Computed values

| crystal | symmetry | case | theory | remark | result |
|---|---|---|---|---|---|
| tungsten–bismuth neutral-atom pair in isolation | - | zero of energy at infinitely separated atoms, lowest electronic state obtained | scalar-relativistic r²SCAN | not checked against measurements | pair interaction energy at an interatomic distance of 0.45 Å 8059.5 eV; pair interaction energy at an interatomic distance of 0.5 Å 5592.6 eV; pair interaction energy at an interatomic distance of 0.6 Å 2896.1 eV; pair interaction energy at an interatomic distance of 0.7 Å 1617.7 eV; pair interaction energy at an interatomic distance of 0.8 Å 945.3 eV; pair interaction energy at an interatomic distance of 0.9 Å 573.5 eV |
| Au(111) | - | - | RPBE | - | work function 5.0 eV |
| elemental silicon | - | substitutional B impurity next to an interstitial Na atom, charge 0, atom: Na with 1 B at 2.36 Å and 9 Si at 2.48 to 2.77 Å, part of the defect | r²SCAN ΔSCF | such values missed their lab check, which had only other elements; one k-point can split like atoms by about 0.3 eV | Na 1s BE shift referenced to the Na_i defect with charge +1 -0.62 eV; initial-state component of the Na 1s XPS chemical shift, referenced to the sodium interstitial in the +1 charge state -0.62 eV; Na 1s XPS shift due to final-state effects (referenced to interstitial sodium in the +1 charge state) 0.00 eV |
| gas-phase reaction Bi(NMe2)3 + NH3 → Bi(NH2)(NMe2)2 + HNMe2 | - | - | PBE0-D3(BJ) | - | modulus of the imaginary harmonic frequency of the transition structure 943 cm-1; breaking N-H bond length in the transition state 1.396 Å; breaking Bi-N bond length in the transition state 2.320 Å; N···H separation in the TS structure for the nascent bond 1.197 Å; Bi···N separation in the TS structure for the nascent bond 2.543 Å |
| gas-phase dissociation LaCl2(NEtMe)⁺ → LaCl(NEtMe) + Cl⁺ | - | - | ωB97M-V//ωB97X-D3(BJ) | not checked against measurements | D(0 K) 11.00 eV |
| solid Zr2(C6H15NSi)2(NMe2)4 (C6H15NSi has SMILES CC(C)(C)[Si](C)(C)[N-2]) | - | 2 formula units per primitive cell of the P21/c molecular crystal | rev-vdW-DF2 | - | mean Zr–N bond distance 2.072 Å; mean bridged Zr-Zr distance 3.105 Å; shortest intermolecular H···H distance 2.20 Å; intermolecular d_min(C···H) 2.88 Å; shortest intermolecular C···C distance 3.65 Å |
| w-GaN:Sc with Sc at 58.3% of cation sites | - | unstressed, disorder represented by a single Sc28Ga20N48 quasirandom cell | HSE06 | not checked against measurements | thickness-extensional coupling factor squared, k_t² 42.4 % |
| polar dissociation of an isolated FeI2(CO)2 molecule to FeI2(CO)⁻ and CO⁺ by electron impact | - | - | ωB97M-V//ωB97X-D3(BJ) | not checked against measurements; a ground state's spin is unsure | Eth (thermochemical, 0 K) 12.02 eV |
| a-HfO2-coated a-InGaZnO4 | - | Ga atom (bonded to 5 O at 1.83 to 2.04 Å; 2.6 Å from the defect's centre; 1.0 Å into the amorphous InGaZnO4 from the interface) at interstitial H (charge +1; 0.5 Å into the amorphous HfO2 from the interface) in a stack | r²SCAN ΔSCF on HSE06 geometries | atoms' shifts narrowly missed their lab check; one small model of the interface | Ga 2p BE shift vs. the same atom without the defect 0.64 eV |
| ZnF2 (110) | - | reaction Zn* + F* + C2H6(g) → Zn(C2H5)* + HF(g) at a top Zn atom (originally bonded to 5 F), simulation cell with a 1.65 nm² cross-section parallel to the surface | rev-vdW-DF2//r²SCAN+rVV10 | not checked against measurements; a state may be metastable | ligand uptake energy (negative = exothermic) 1.99 eV |
| one Kr atom on free-standing graphene with a six-atom hole (one ring) whose 6 rim atoms are replaced by N | - | at the transition state for passing through | r²SCAN+rVV10 | - | guest harmonic frequency ω (highest mode, sheet held rigid) 161 cm-1; harmonic frequency of the adsorbate's 2nd highest mode (frozen substrate) 154 cm-1; imaginary frequency along the path in the rigid-sheet approximation 111 cm-1 |
| Σ31 (7-32)[11-2] symmetric tilt grain boundary in CsCl-type RhAl | - | - | r2SCAN | not checked against measurements | GB energy 1.636 J m-2; area-normalized excess volume 0.43 Å |
| bare Co(0001) surface | - | F atom (bonded to Mo; F-Mo 1.83 Å; one of 2 alike) of intact adsorbed MoF6, adsorbed at an areal density of 1.19/nm² | RPBE ΔSCF on r²SCAN+rVV10 geometries | its lab check passed, but had no case like this; at best metastable, as a reacted form is lower; a charge-transfer final state, so the main line may lie higher | F 1s XPS peak position on a Fermi-referenced binding-energy scale calibrated with one measured line 683.73 eV |
| deposition reaction Mo(C6H6)2 + Si2H6 → MoSi2 + 2 C6H6 + 3 H2 (solid MoSi2, all other species gaseous) | - | - | CCSD(T) with measured sublimation enthalpies and rev-vdW-DF2's formation energy of the solid | - | reaction enthalpy at 298 K -3.79 eV |
| carborundum | P6_3mc | hafnium substituting for silicon at a double Shockley-type stacking fault on (0001), (6,2) in Zhdanov notation,, 4H polytype, Zhdanov notation read towards the Si face, charge state 0 | r²SCAN (VASP) | - | QTAIM charge of Hf in the site adjacent to the fault plane 2.0 e; minimum Hf–C separation for the site nearest the fault plane 2.087 Å; off-site shift Δr(Hf) at the site closest to the fault 0.01 Å; Bader charge on Hf in the bulk-like region far from the fault 2.0 e; minimum Hf–C distance far from the fault plane 2.092 Å; Hf off-site displacement (far from the fault plane) 0.06 Å |
| fluorine-on-oxygen substitutional defect in amorphous indium-gallium-zinc oxide (In:Ga:Zn molar ratio of 4:2:3) | - | O site originally coordinated by four In atoms at 2.09, 2.19, 2.24 and 2.28 Å | r2SCAN | a learned potential made the glass; not checked against measurements; one site in one model; in a larger cell the conduction band may take its electrons | (+/-) transition level below the conduction band -0.98 eV |